AuCuSn2 in P-3m1, (10-10) surface, 14.9 Å film | rev-vdW-DF2 (remark: doubtful: it includes the strain energy of another functional's geometry) | specific surface energy: 0.80 J/m^2
CrAsBr in R3m, No. 160, neutral interstitial C, relative to the pure elements, supercell of 24 atoms | PET-OMat-S (machine-learned potential) | E_form: 1.50 eV